Cd2Ge2P3As [C2] by DFT (PBEsol) => Debye temperature from elastic constants 312.4 K
ilmenite-type ZnTiO3 [R-3], +2.4% biaxial strain in the (0001) plane, other dimensions held by DFT (r2SCAN) => lowest zone-centre optic mode frequency (negative when imaginary) 117.7 1/cm, average high-frequency dielectric constant 5.340, directionally averaged long-wavelength refractive index 2.311, optical anisotropy Δn (ne − no) -0.259